Calculated properties

cubic Ta₂WMn (110) surface (Fm-3m, no. 225), d_slab = 4.4 Å | LDA (remark: doubtful: it includes the strain energy of another functional's geometry) | surface energy: 3.33 J/m2
BaWN3 (C2/m), P substituting for N (next to 1 N), 1 in 18 | r2SCAN | substitution energy: 0.23 eV
trigonal Sr₃Zr₂PbO₉ (P-3m1, no. 164) | LDA (remark: doubtful: it includes the strain energy of another functional's geometry) | formation energy: -3.07 eV/atom
tetragonal SnGe₂ (I-4m2, no. 119), Sb_Ge center (next to 4 Sn), 1 out of 20 | rev-vdW-DF2 | density of states within about 0.4 eV of the Fermi level: 0.158 states/eV per atom
orthorhombic MgCd₂SSe₂ (010) surface (Cmc2₁, no. 36), d_slab = 7.3 Å | HSE06 | computed smallest direct gap: 2.787 eV
tetragonal Ti₃Co₂Al (P4/mmm, no. 123) | r2SCAN | magnetic moment: 0.28 μB/atom
NiCuTe, (001) film, around 12 Å in thickness, indices relative to the ordered structure's axes, outermost Cu exchanged for Ag | PBEsol+DMFT | computed band gap: 0.00 eV
Sc6AlGaO2 (Fmmm) | HSE03 | bulk modulus: 98 GPa
monoclinic Lu₂ScAlO₆ (C2/m, no. 12) | r2SCAN | lattice constant a: 9.272 Å | lattice constant b: 5.365 Å | lattice constant c: 5.310 Å
RuRh2Pt6 (C2/m) | r2SCAN | lattice constant a: 8.707 Å | lattice constant b: 3.893 Å | lattice constant c: 8.247 Å | density: 18.51 g/cm³ | mean distance to the nearest neighbour: 2.730 Å | β of the conventional cell: 108.5 °
monoclinic TaNbSn₃S₇Se₃ (Cm, no. 8) | rev-vdW-DF2 | formation energy: -0.66 eV/atom
trigonal Mo₂CrRuN₄ (11-20) surface (P3m1, no. 156), d_slab = 7.0 Å | HSE06 | computed band gap: 0.00 eV
cubic WMnFeAl (F-43m, no. 216), Va_Al⁰ center, 32-atom host supercell, chemical potentials taken from the elemental phases | r2SCAN | formation energy: 4.68 eV
Sc₅SbSe₅, (100) film, around 12 Å in thickness, indices relative to the ordered structure's axes, outermost Sc exchanged for Al | optB88-vdW | computed band gap: 0.00 eV
orthorhombic Mg₂SiO₄ (magnesium orthosilicate) (Fddd, no. 70), (001) surface plane, d_slab = 5.4 Å | PBEsol | ionization potential: 6.87 eV
monoclinic Hf₃ZrPd₄Ge₄ (Pm, no. 6) | r2SCAN | density: 11.03 g/cm³ | mean distance to the nearest neighbour: 2.607 Å | lattice constant a: 6.664 Å | lattice constant b: 3.940 Å | lattice constant c: 7.704 Å | β of the conventional cell: 90.04 °
Sc5SiSe4 (I4/m), (100) surface, 12.8 Å film | HSEsol (remark: doubtful: it includes the strain energy of another functional's geometry) | surface energy: 1.03 J/m2
tetragonal DyRuAsO (P4/nmm, no. 129) | PBEsol | magnetic moment: 1.22 μB/atom
inverse spinel copper(II) gallate (Imma, no. 74), Al_Ga center (4-fold site), 1 out of 8 | r2SCAN+D4 | computed widest gap near the Fermi level: 0.693 eV | computed gap between filled and empty levels: 0.693 eV [expt.: CuGa2O4 (amorphous): optical gap 3.59 eV (film, as-deposited by RF sputtering, not crystallized, Tauc plot)]
orthorhombic LaPtPd₄ (Cmmm, no. 65) | SG4 | computed band gap: 0.00 eV
Y6AlTe2 (P-62m), neutral Y interstitial, 27-atom cell | PBEsol | density of states within about 0.4 eV of the Fermi level: 1.088 states/eV per atom
BaMgAu (P4/nmm), (101) surface, 7.9 Å film | r2SCAN | work function: 3.30 eV
tetragonal CaAu₂Ge₂ (I4/mmm, no. 139), Al_Ge center, 1 out of 10 | AM05 | density of states within about 0.4 eV of the Fermi level: 0.342 states/eV per atom
orthorhombic BiVO₄ (bismuth vanadate) (Pbcn, no. 60), (010) surface plane, d_slab = 17.8 Å | r2SCAN | computed smallest direct gap: 2.876 eV